First-principles data

Al2 Ba3 Ni7 in R$\bar{3}$m, no. 166
functional: r2SCAN meta-GGA
mean Bader charge on barium atoms: 1.09 e
mean Bader charge on nickel atoms: -0.88 e
mean Bader charge on aluminum atoms: 1.46 e

NH$_{4}$La(C$_{2}$O$_{4}$)$_{2}$ in P2$_{1}$/c, no. 14
functional: r²SCAN+rVV10
mean Bader charge on nitrogen atoms: -1.17 e
mean Bader charge on hydrogen atoms: 0.50 e
mean Bader charge on lanthanum atoms: 2.31 e
mean Bader charge on carbon atoms: 1.74 e
mean Bader charge on oxygen atoms: -1.26 e

Al2 In3 Sr3 in C2/m, no. 12
functional: r2SCAN meta-GGA
mean Bader charge on strontium atoms: 1.31 e
mean Bader charge on indium atoms: -1.07 e
mean Bader charge on aluminum atoms: -0.36 e

Br6 Cs1 Na1 Sn2 in R3, no. 146
functional: r²SCAN+rVV10
mean Bader charge on cesium atoms: 0.87 e
mean Bader charge on sodium atoms: 0.88 e
mean Bader charge on tin atoms: 1.17 e
mean Bader charge on bromine atoms: -0.68 e

Ba2 Ge4 Pd1 Zn3 in P$\bar{4}$m2, no. 115
functional: r2SCAN meta-GGA
mean Bader charge on barium atoms: 1.24 e
mean Bader charge on palladium atoms: -0.58 e
mean Bader charge on zinc atoms: 0.06 e
mean Bader charge on germanium atoms: -0.52 e

C$_{2}$H$_{4}$N$_{3}$O$_{4}$PZn in Pca2$_{1}$, no. 29
functional: r²SCAN+rVV10
mean Bader charge on zinc atoms: 1.38 e
mean Bader charge on carbon atoms: 1.11 e
mean Bader charge on phosphorus atoms: 3.88 e
mean Bader charge on oxygen atoms: -1.51 e
mean Bader charge on nitrogen atoms: -1.01 e
mean Bader charge on hydrogen atoms: 0.39 e

Rh3 Sc1 Ti2 in P4/mmm, no. 123
functional: r2SCAN meta-GGA
mean Bader charge on scandium atoms: 1.55 e
mean Bader charge on titanium atoms: 1.48 e
mean Bader charge on rhodium atoms: -1.50 e

F1 O3 P1 Sr1 in P2$_{1}$/c, no. 14
functional: r2SCAN meta-GGA
mean Bader charge on strontium atoms: 1.72 e
mean Bader charge on phosphorus atoms: 3.87 e
mean Bader charge on oxygen atoms: -1.58 e
mean Bader charge on fluorine atoms: -0.86 e